SnI2 [C2/m] by HSE03 => calculated bandgap 2.01 eV; vs expt.: band gap = 2.4 eV
tetragonal TiTaNb2N4(1 1 0) slab [P4mm, #99], 10.8 Å thick film by r2SCAN => calculated bandgap 0.00 eV
monoclinic Ga5AlP4As2 [Cm, #8] by HSE06 => calculated bandgap 2.14 eV
Ba4Mg3Ag [P4/mmm] by HISS => calculated bandgap 0.00 eV
cubic Au2Al(1 1 0) slab [Fm-3m, #225], 12.7 Å thick film by PBEsol => calculated bandgap 0.00 eV; vs expt.: bulk Au2Al (phase not stated): band gap = 0 eV (metallic, no gap)
chalcopyrite zinc tin nitride(1 1 0) slab, 8.4 Å thick film by HSE06 => calculated bandgap 1.41 eV
tetragonal Fe2HfF8(1 1 0) slab [I-42m, #121], 10.4 Å thick film by HSE06 => calculated bandgap 3.66 eV
orthorhombic aluminium niobate(0 1 0) slab [P21212, #18], 4.9 Å thick film by GW (G0W0 from r2SCAN) => calculated bandgap 5.60 eV
monoclinic Mg2SnGe2O8 [C2/m, #12] by GW (G0W0 from r2SCAN) => calculated bandgap 5.37 eV
tetragonal NaAg2Cl3(1 0 0) slab [I4/mmm, #139], 7.8 Å thick film by HSE06 => calculated bandgap 3.18 eV
monoclinic Ba2CN2I2(0 1 0) slab [C2/m, #12], 9.5 Å thick film by HSE06 => calculated bandgap 4.06 eV
orthorhombic MgY2(0 0 1) slab [Cmcm, #63], 5.4 Å thick film by HSE06 => calculated bandgap 0.00 eV